Calculations on a Ga atom (bonded to 5 O; 2.93 Å from the defect) at an O vacancy holding one H (charge +1; as H on metal; the missing O was bonded to 3 Ga and 1 Zn; nearest metals Ga at 1.8 Å, Ga at 2.2 Å, Ga at 2.3 Å, Zn at 2.3 Å and Ga at 2.9 Å) in amorphous In-Ga-Zn oxide (In:Ga:Zn = 1:3:2) with LAK on r²SCAN geometries (remark: such values missed their lab check; a learned potential made the glass) yield a C_Q(⁷¹Ga) of -21.7 MHz.

Calculations on bis(tert-butylimido)bis(dimethylamido)molybdenum adsorbed on a full inhibitor layer of 3-hexyne (bound by hexyne → C6H9* + ½ H2; 3.3 per nm²) on bare Mo(110) surface (1.54 nm² cell) with r²SCAN+rVV10 (remark: not checked against measurements) yield a molecular adsorption energy, E(surface + molecule) − E(surface) − E(molecule) of -0.80 eV.

Calculations on a Ga atom (bonded to 4 O; to 5 O without the defect; 2.45 Å from the defect) at interstitial H (charge +1; as a hydroxyl; nearest metals Ga at 2.4 Å, Zn at 2.6 Å, Ga at 2.6 Å, Ga at 3.1 Å and Zn at 3.1 Å) in InGaZnO₄ (amorphous) with LAK on r²SCAN geometries (remark: such values missed their lab check; a learned potential made the glass; the sign means little, as η is near 1) yield a C_Q(⁷¹Ga) of 16.3 MHz.

Calculations on the transition state of the gas-phase ligand exchange NiCp2 + AlCl3 → NiCpCl + AlCpCl2 (triplet path, step 1 of 2) with ωB97X-D3(BJ) yield an absolute frequency of the imaginary mode of 78 cm^-1, an overall charge on the first reactant's atoms by Hirshfeld (stockholder) partitioning of 0.34 e and a spin density summed over the first reactant's atoms of 1.97.

Calculations on ScAgSn (P-62m) (r2SCAN structure) with LAK + Boltzmann transport with a constant mean free path (remark: the same calculation in r2SCAN missed its lab check; so anisotropic that a polycrystal's value can lie far from the mean) yield a normal Hall coefficient at 295 K (low field along a, negative for n-type conduction) of -17.5 ×10⁻¹⁰ m³/C, a low-field ordinary Hall coeff. (295 K, B ∥ c, n-type negative) of 47.3 ×10⁻¹⁰ m³/C and a direction-averaged ordinary low-field Hall coefficient R_H at 295 K (negative for electrons) of 4.11 ×10⁻¹⁰ m³/C.

With rev-vdW-DF2, we obtain for interstitial O in the subsurface of Al-terminated Al₃Ta(110) (the most weakly bound atom of an adsorbed layer of 10.0 O atoms/nm² (7 per cell), with the others left on the surface, most stable site up to 2.15 Å deep) (remark: this method missed its lab check on pure metals; metastable, as a structure with another adatom moved lies over 1 eV lower; reference state: metastable, as a structure with one of the layer's atoms under the surface lies lower) an energy relative to the O adatom of 0.00 eV.

Calculations on the etch step (*Ge)SiCl3 + Cl(g) → *Ge• + SiCl4(g) (Cl• breaking the last Si-Ge back bond, from the Si side; once the site has reacted with 2 Cl2; Ge in place of two of the site's Si neighbours) on Si(100)-(2×1), with one Cl on each dimer atom (1.18 nm² cell) with RPBE//r²SCAN+rVV10 (remark: not checked against measurements; includes the strain of a crowded layer) yield a desorption energy of the gaseous reaction product of -0.19 eV.

Calculations on the reaction Ir(EtCp)(chd)* + O* → Ir(cyclo[CH2CHCHCHCHCH])(EtCp)* + OH* on Ir(111) precovered with 7.4 O per nm² (1.61 nm² cell, chd: 1,3-cyclohexadiene) with rev-vdW-DF2 (remark: this method missed its lab check on clean surfaces' barriers; the barrier may be too high, as the path starts above the reactants' lowest state; it binds differently on the clean surface; the clean surface's cell may differ in width) yield a transition-state energy relative to that on the clean surface, both referenced to the gas phase of 0.39 eV.

Calculations on the reaction O-H* + RuCpEt(CO)2 → O-Ru(C5H5)(CO)2* + C2H6 (RuCpEt(CO)2 = dicarbonyl(cyclopentadienyl)(ethyl)ruthenium) at a full inhibitor layer of (dimethylamino)trimethylsilane (bound by SiMe3(NMe2) + H* → SiC3H9* + C2H7N; 2.8 per nm²), less one molecule per cell, on amorphous SiO₂ film surface with an areal OH density of 4.1/nm² (1.45 nm² cell, gas at 10 Pa) with transition-state theory on ωB97M-V//r²SCAN+rVV10 (remark: not checked against measurements; a spectator ligand has slipped on or left its metal; one patch of a glass that a learned potential made; the slab has a lower form; with estimated vibrations) yield a log10(net TOF / s⁻¹) at 150 °C, without competing reactions of -27.0, a log10(net TOF / s⁻¹) at 250 °C, without competing reactions of -22.0 and a log10(net TOF / s⁻¹) at 350 °C, without competing reactions of -18.7.

Calculations on NbPd₂ (Immm, no. 71) with DFT-r2SCAN (remark: not checked against measurements) yield a Nb s contribution to the projected density of states at the Fermi level of 5 %, a percentage Nb p character of the projected density of states at the Fermi level of 2 %, a PDOS_Nb-d(E_F)/ΣPDOS(E_F) of 53 %, a Pd s contribution to the projected density of states at the Fermi level of 4 %, a percentage Pd p character of the projected density of states at the Fermi level of 5 % and a PDOS_Pd-d(E_F)/ΣPDOS(E_F) of 30 %.

With DFT-PBEsol, we obtain for polar orthorhombic (Pca21) Hf₀.₅Zr₀.₅O₂ with La on 6.25% of the cation sites and P on 6.25% of the cation sites (stress-free, one quasi-random Hf14Zr14La2P2O64 cell, single domain, axis 1 the long one and 3 along the polarization as counted from fluorite) (remark: not checked against measurements; the polar phase is strongly distorted; a more distorted form of the stress-free polar phase is lower; uncertain, as one strain is very soft) a d31 piezoelectric coefficient of 7.3 pm/V, a d32 piezoelectric coefficient of -18.2 pm/V, a d15 piezoelectric coefficient of 34.9 pm/V and a d24 piezoelectric coefficient of 2.8 pm/V.

Calculations on the reaction CH3O3S* → CH3* + O3S* at a full inhibitor layer of methanesulfonic acid (bound by MeSO3H → CH3SO3* + ½ H2; 5.7 per nm²) on bare Ru(0001) surface (1.57 nm² cell) with r²SCAN+rVV10 yield a Bader charge of the reacting Ru atom at the transition state of 0.24 e, a Bader charge of the reacting C atom at the transition state of -0.10 e and a Bader charge of the reacting S atom at the transition state of 2.81 e.

Calculations on interstitial Ta in monoclinic HfO2 (P21/c) (charge 0, spin 1/2, about C1 symmetry, nucleus: Hf with 7 O at 2.07 to 2.30 Å and 1 Ta at 2.60 Å, 2.6 Å from the atom with the most spin) with DFT-HSE06 (remark: hardly checked against measurements for such a metal; the orbital term is left out, and may be large; the isotropic part lacks core polarization) yield a ¹⁷⁷Hf principal hyperfine coupling constant (smallest in magnitude) of -0.87 MHz, a ¹⁷⁷Hf HFC principal value A_ii (second largest in magnitude) of -10.8 MHz and a ¹⁷⁷Hf A-tensor eigenvalue of largest magnitude of -13.3 MHz.

With optB88-vdW//r²SCAN+rVV10, we obtain for the reaction O-H* + MoO2Cl2 → O-MoO2Cl* + HCl at a full inhibitor layer of aniline (bound by aniline + OH* → C6H6N* + H2O; 4.5 per nm²) on amorphous Al₂O₃ film surface with an areal OH density of 7.2/nm² (1.11 nm² cell) (remark: not checked against measurements; one patch of a glass that a learned potential made; the slab has a lower form) a reaction energy from the separated reactants to the separated products of 0.75 eV.

With DFT-r2SCAN, we obtain for the Bᵢ defect in tetragonal zirconia a B–O nearest-neighbour bond length for charge +3 of 1.48 Å.

Calculations on the reaction Ni(tmeda)Cl2(g) + Si2H6(g) → NiSi(s) + tmeda(g) + SiCl2(g) + 3 H2(g) (tmeda: tetramethylethylenediamine) with RPBE//rev-vdW-DF2 (remark: this method missed its lab check, putting depositions too far uphill) yield a reaction energy from total electronic energies of -0.82 eV, a Gibbs free energy change at 200 °C for gaseous reactants and products each at 1 bar of -2.96 eV, a Gibbs free energy change at 300 °C for gaseous reactants and products each at 1 bar of -3.35 eV and a Gibbs free energy change at 400 °C for gaseous reactants and products each at 1 bar of -3.74 eV.